DFT results

Calculations on the reaction O-SiHCl2* + H2O + H2O → O-SiHCl(OH)* + HCl + H2O (co-reactant's ligand exchange; following O-H* + SiHCl3 → O-SiHCl2* + HCl; the grafted Si is bonded to one O of the surface) on hydroxylated (101) surface of α-cristobalite SiO2, 4.9 OH nm⁻², all single silanols (surface supercell of 1.63 nm²) with transition-state theory on RPBE//r2SCAN+rVV10 (remark: r2SCAN+rVV10 missed its lab check on barriers; a higher saddle may lie on the way; the products lie above the transition state) yield a log₁₀ of the first-order rate constant for reaction from the adsorbed state, in s⁻¹, at 100 °C of 2.6, a log₁₀ of the first-order rate constant for reaction from the adsorbed state, in s⁻¹, at 200 °C of 4.5, a log₁₀ of the first-order rate constant for reaction from the adsorbed state, in s⁻¹, at 300 °C of 5.8 and a log₁₀ of the first-order rate constant for reaction from the adsorbed state, in s⁻¹, at 400 °C of 6.6.
Calculations on a Si atom (in SiH3; bonded to 3 H, and to O of the surface) of reacted SiH4 (split into SiH3 (on O) and H (on Hf)) on bare monoclinic HfO2(-111) (coverage 0.76 per nm²) with HSE06 ΔSCF on r2SCAN+rVV10 geometries (remark: not checked against measurements; other products may be lower) yield a Si 2p3/2 CLS relative to Si coordinated to 4 H in an isolated SiH4 molecule of -1.22 eV.
Calculations on the gas-phase reaction Si(CH3)2(N(CH3)2)2 + SiF(OH)(OSiH3)2 → Si(CH3)2(N(CH3)2)(OSiF(OSiH3)2) + HN(CH3)2 (second reactant: a molecular model of a silanol beside a fluoride; surface modeled: silica) with ωB97M-V//ωB97X-D3(BJ) (remark: not checked against measurements) yield an enthalpy change of the reaction at 298 K of -81.6 kJ/mol, a reaction free energy ΔG at 100 °C and 1 bar of -65.4 kJ/mol, a reaction free energy ΔG at 200 °C and 1 bar of -61.6 kJ/mol, a reaction free energy ΔG at 300 °C and 1 bar of -57.9 kJ/mol and a reaction free energy ΔG at 400 °C and 1 bar of -54.2 kJ/mol.
Calculations on thermal atomic layer deposition of Rh on Rh(111) using [RhCl(CO)2]2 and H2 (doses: 10 Pa for 2 s then 100 Pa for 10 s, with 5 s purges) with a mean-field microkinetic model on RPBE//rev-vdW-DF2 (worse than guessing on published processes) (remark: this model missed its lab check; the model has no sink for the precursor's carbon, so any that stays limits growth; self-limited growth) yield a net Rh growth per cycle at 100 °C of 2.3 atoms/nm².